Simulation summary

Sn3NbS8, free-standing 2D crystal, +1% equibiaxial in-plane strain by GGA-PBE -> computed Eg 0.0 eV
Zn5MgO6 in P3m1, under biaxial strain of +1.6% in the (10-10) plane by GLLB-SC -> computed Eg 2.5 eV
In4Au in Ccce, under biaxial strain of +1% in the (010) plane by vdW-DF2 -> computed Eg 0.0 eV
Si3Ge5 in P-43m, under biaxial strain of +1% in the (001) plane, other dimensions fixed by DFT-LDA -> computed Eg 0.3 eV